Computed values

We ran r2SCAN+rVV10 on the band of the bend of NH bonded to two Si (the higher in wavenumber of 2 such; one mode per cell) at the reacting site after the step N-H* + SiMe3(NMe2) → N-SiMe3* + HNMe2 on Si(100)-(2×1):H,NH$_{2}$ (one of each per dimer, NH$_{2}$ at the same end of every dimer in a row) (1.2 nm² cell) (remark: not checked against measurements; this method's intensities are noisy on Si and Ge, and weak ones by twofold or more; the product may have lower forms) and found that its infrared intensity per cell for polarization perpendicular to the surface is 38 km/mol.

When the band of the twist of CH2 bonded to C and Si (mixed with the rock of CH3 bonded to C; the higher in wavenumber of 2 such; one mode per cell) at the reacting site after the step O-H* + Si(nPr)Cl3 → O-Si(nPr)Cl2* + HCl on α-cristobalite SiO2(101) with 4.9 single silanols per nm² (1.6 nm² cell) is calculated with rev-vdW-DF2 (remark: not checked against measurements; the product may have lower forms), the infrared intensity per cell for polarization perpendicular to the surface is 0.4 km/mol.

When the band of the Si-H stretch of SiH bonded to three C (4 modes per cell) at the reacting site after the step Si-H* + MoO2Cl2 → Si-MoO2Cl* + HCl on (0001)-oriented SiC (4H polytype) with one hydrogen atom bonded to each uppermost silicon atom (1.0 nm² cell) is calculated with PBEsol (remark: not checked against measurements; the product may have lower forms; rough, from few k-points), the infrared band strength per cell, summed over the two in-plane axes is 6.5 km/mol.

We ran rev-vdW-DF2 on the band of the scissor of NH2 bonded to Si (2 modes per cell) at the reacting site before the step N-H* + SiH3(NiPr2) → N-SiH3* + HNiPr2 on β-Si$_{3}$N$_{4}$(0001) (NH$_{2}$: 6.0 nm⁻², NH: 6.0 nm⁻²) (1.5 nm² cell) (remark: not checked against measurements) and found that its infrared intensity per cell for polarization perpendicular to the surface is 57 km/mol.

We ran r2SCAN+rVV10 on the band of the antisymmetric N-H stretch of weakly hydrogen-bonded NH2 bonded to Al (one mode per cell) at the reacting site after the step N-H* + Hf(NMe2)4 → N-Hf(NMe2)3* + HNMe2 on NH$_{2}$/H-terminated AlN(10-10) (one NH$_{2}$ on each surface Al, one H on each surface N) (0.9 nm² cell) (remark: not checked against measurements; noisy force constants; the product may have lower forms) and found that its infrared intensity per cell for polarization perpendicular to the surface is 0.2 km/mol.

We ran rev-vdW-DF2 on the band of the bend of OH bonded to Al (mixed with the antisymmetric Al-O stretch of OH bonded to three Al; bend of OH bonded to three Al; 7 modes per cell) on hydroxylated α-Al2O3(0001), with 5.1 terminal OH and 5.1 bridging OH per nm² (1.4 nm² cell) (remark: not checked against measurements) and found that its infrared intensity per cell for polarization perpendicular to the surface is 490 km/mol.

We ran PBEsol on the band of the wag of OH2 bonded to Hf (mixed with the rock of OH2 bonded to Hf; the higher in wavenumber of 2 such; 3 modes per cell) on hydroxylated monoclinic HfO2(-111), with 2.3 terminal OH, 2.3 bridging OH and 2.3 H2O per nm² (1.3 nm² cell) (remark: not checked against measurements) and found that its infrared intensity per cell for polarization perpendicular to the surface is 170 km/mol.

We ran PBEsol on the band of the antisymmetric deformation of CH3 bonded to N (mixed with the antisymmetric deformation of CH3 bonded to C; scissor of CH2 bonded to C and N; 6 modes per cell) at the reacting site after the step O-H* + Hf(NEtMe)4 → O-Hf(NEtMe)3* + HNEtMe on Ge(100)-(2×1), with one OH and one H on each dimer, and every OH on the same side of the row (1.3 nm² cell) (remark: not checked against measurements; the product may have lower forms; rough, from few k-points) and found that its infrared band strength per cell, summed over the two in-plane axes is 24 km/mol.